First-principles data

| formula | space group | system | theory | remark | result | experiment |
|---|---|---|---|---|---|---|
| HfSiO4 (010) surface | Cmmm, No. 65 | 6.6 Å slab | GGA-PBE | - | electron affinity 5.06 eV | - |
| Mn3O4 | I41/amd, No. 141 | neutral interstitial hydrogen (H_i), 28-atom supercell, O-rich conditions | PW91 | doubtful: it includes the strain energy of another functional's geometry | energy of formation 1.05 eV | - |
| beta-Mg3As2 | P-3m1, No. 164 | - | GGA-PBEsol | - | calculated largest gap near E_F 0.885 eV; calculated electronic gap between occupied and empty levels 0.885 eV | Mg3As2 (cubic, Ia-3): band gap = 2.6 eV |
| CuCo2 | I4/mmm, No. 139 | - | r²SCAN | - | density of electronic states g(E) within roughly 0.2 eV on either side of the Fermi level 0.759 states/eV per atom; mean Fermi velocity ⟨v_F⟩ 4.249 10⁵ m/s; spin polarisation of the electronic states near the Fermi level -62.21 %; largest on-site spin moment 1.891 Bohr magnetons | - |
| MnP2O6 | P-31m | - | GGA-PBEsol | - | formation energy from the elements -1.98 eV/atom | - |
| YNbO4 | P21 | - | vdW-DF-C09 | doubtful: it includes the strain energy of another functional's geometry | formation energy from the elements -3.40 eV/atom | - |
| cubic PbF2 (111) surface | - | 10.2 Å slab | optB88-vdW | doubtful: the cell isn't fully relaxed | electron affinity 2.53 eV | - |
| SiS2 | - | In substituting for Si in a sheet, 1 in 8 | HSEsol | doubtful | ionization potential (IP) 7.15 eV | - |
| Sn2AuPt | P-3m1, No. 164 | - | GGA-PBE | - | formation energy from the elements -0.36 eV/atom | - |
| AlIn2P2As | P3m1, No. 156 | aluminum-site magnesium (MgAl), 1 out of 4 | DFT-LDA | - | calculated largest gap near E_F 0.422 eV; calculated electronic gap between occupied and empty levels 0.000 eV | - |
| body-centered tetragonal In (110) surface | - | 9.7 Å slab | DFT-LDA | - | workfunction 4.04 eV | In (I4/mmm): work function = 4.1 eV |
| diamond-cubic Ge (110) surface | Fd-3m, No. 227 | H-terminated 6.0 Å slab | PET-OMat-S (machine-learned potential) | - | excess energy per unit surface area vs. the bulk and free H2 molecules 0.251 J/m2 | - |
| zinc-blende ZnSe (110) surface | F-43m, No. 216 | 10.0 Å slab | PBE+D4 | - | ionization potential (IP) 5.63 eV | ionisation energy = 6.82 eV ((110) face, photothreshold) |
| TiTa (110) surface | Pm-3m, No. 221 | 9.3 Å slab | rev-vdW-DF2 | doubtful: it includes the strain energy of another functional's geometry | surface energy 2.16 J/m2 | - |
| WSTe | P3m1 | As substituting for Te (site 1 of 4), 1 in 12 | PBE+D3(BJ) | - | substitution energy E_sub 0.30 eV | - |
| Ti8N5 | P-4m2, No. 115 | neutral vacancy on the nitrogen sublattice (VN) (site 3 of 4), supercell size: 26 atoms | r²SCAN | - | average nearest-neighbor outward relaxation at the defect site 0.021 Å; largest displacement of a host atom 0.101 Å | - |